Calculated properties

BEEF-vdW on rev-vdW-DF2 geometries gives an ordered monolayer of the phosphonic acid C6H7O3P (R-PO(OH)2 → RPO3H* + ½ H2, R = phenyl) on bare Ni(111) surface (coverage 4.81 molecules nm⁻², 2 per surface cell) (remark: not checked against measurements; uncertain by about 0.2 μB) a FM slab spin moment difference, coated minus uncoated of 0.2 μB per molecule.

optB88-vdW on rev-vdW-DF2 geometries gives an ordered monolayer of the alkyne C20H38 (R-C≡CH → RCC* + ½ H2, R = octadecyl) on bare Co(0001) surface (coverage 4.76 molecules nm⁻², 1 per surface cell) (remark: not checked against measurements; uncertain by about 0.2 μB) a FM slab spin moment difference, coated minus uncoated of -2.0 μB per molecule.